Computed values

With HSE06 at r2SCAN's lattice, we obtain for a P dopant on a Ga site (P_Ga) in beta-gallia (C2/m) (q = +2, 4-coordinate Ga site, point group Cs) a mean distance from P to 4 O neighbours (for the defect's P) of 1.554 Å.

With r2SCAN, we obtain for a P dopant on a Si site next to a Sn dopant on a Si site (P_Si–Sn_Si) in low quartz (silicon(IV) oxide) (C1 geometry, q = +1) a mean distance from P to 4 O neighbours (for the defect's P) of 1.533 Å and a net spin moment of 0 μB.